First-principles data

ωB97X-D3(BJ) run on reactant complex of the gas-phase abstraction Ta((CH3)3CN)(N(CH3)2)3 + CH3 → Ta(CH3C(CH2)(CH3)N)(N(CH3)2)3 + CH4, doublet state finished: entropy at 298 K and 1 bar relative to the separated reactants = -90.9 J/(mol K), total Hirshfeld charge on the first reactant's atoms = -0.01 e, net spin population on the first reactant's atoms = 0.04
DFT-r2SCAN run on diffusion of the interstitial F along the Σ5 (310)[001] symmetric tilt grain boundary in L12 Al3Sc (remark: not checked against measurements) finished: segregation energy from the same defect in bulk Al3Sc (negative if bound) = -1.45 eV
PBE0-D3(BJ)/SMD//B3LYP-D4 run on the aqueous cleavage of the In-O bond of InF2(H2O)-OIn(OH)2(H2O) (a cluster model of In2O3) by HF with H3O⁺, 3 further explicit waters, etchant at 1 mol/L, its parts already together, a path on which the metal first binds the new group (remark: this method missed its lab check; the change with temperature is unreliable; the metal has fewer neighbors than in many solids, so may react far more easily than its film; the metal may hold too few waters; ωB97M-V's barriers on metals are below measured ones; forms with a further bridge, which can be much lower, were left out) finished: log10 of the Eyring rate per bond in s⁻¹ (80 °C, 1 mol/L of preassociated etchant) = 5.1
DD-PBE0 on HSE06 geometries run on bixbyite Y2O3, (N(O) + V(Y)) complex, charge -3, spin 1/2, on the Y site with 6 O at a mean 2.28 Å, about C1 symmetry, nucleus: Y with 5 O at 2.12 to 2.40 Å and 1 N at 2.31 Å, 2.31 Å from the atom with the most spin finished: net spin on the atom (in its Voronoi cell) = 0.009 electrons
DFT-r2SCAN run on amorphous gallium zinc oxide with an atomic Ga:Zn ratio of 1:2, O atom (bonded to 4 Zn; 2.72 Å from the defect) at interstitial H (charge -1; as H on metal; nearest metals Zn at 1.7 Å, Zn at 1.8 Å, Zn at 2.7 Å, Zn at 3.0 Å and Zn at 3.3 Å) (remark: not checked against measurements; a learned potential made the glass; usually not the lowest form at this charge; includes a lasting rearrangement of the glass; without the cell's charged background, about 0.2 eV higher per unit of positive charge; with the core hole its sign may differ) finished: initial-state O 1s binding-energy shift (relative to its element's mean in the defect-free film) = -0.05 eV, initial-state O 1s binding-energy shift (relative to the same atom without the defect) = 0.01 eV
r2SCAN+rVV10 run on clean Ru(0001), band of the C-H stretch of CH bonded to two C and O (one mode per cell) at the reacting site after the step AlMe2(OiPr) → AlMe(OiPr)* + Me*, 1.0 nm² supercell (remark: the product may have lower forms) finished: mean length of the stretching bonds = 1.106 Å, Cartesian force constant between the bond's two atoms (along the bond) = 25.7 eV/Å²
ωB97M-V/SMD//B3LYP-D4 run on rupture of the B-N bond of the B(OH)2-NHBH2 cluster model of BN by water, aqueous, 3 additional explicit water molecules, pure water, associative mechanism (remark: this method missed its lab check; a lower path may exist) finished: log10 of the Eyring rate per bond in s⁻¹ (25 °C, in pure water) = -4.9
ωB97M-V/SMD//B3LYP-D4 run on Si–C bond scission by water in the low-k SiOCH cluster model Si(OH)3–CH3 under aqueous conditions, 6 further explicit H2O molecules, in water alone, dissociative path (remark: this method missed its lab check) finished: Gibbs energy barrier at 25 °C (largest rise from the reactants or any minimum reached first) = 197.7 kJ/mol, log10 of the Eyring rate per bond in s⁻¹ (25 °C, in pure water) = -21.8